Calculated properties

## O vacancy near the interface of orthorhombic Hf0.5Zr0.5O2(100) on amorphous SiO2, o-Hf0.5Zr0.5O2, 3.0 Å from interface 1, 2×Hf + 2×Zr coordination
HSE06 results
remark: one site in one model; a nearby site is lower; a lower state of another sort isn't counted; this method missed its lab check; includes rebonding
vertical level above valence band of orthorhombic Hf0.5Zr0.5O2 (charge +2 to +1): 5.23 eV
energy gained by relaxing the defect in charge state +1 from the geometry of charge state +2: 1.17 eV
vertical level above valence band of orthorhombic Hf0.5Zr0.5O2 (charge +1 to +2): 2.66 eV
energy gained by relaxing the defect in charge state +2 from the geometry of charge state +1: 1.40 eV
offset ΔQ of the potential energy minima in the configuration coordinate diagram, +2/+1: 6.8 amu^½ Å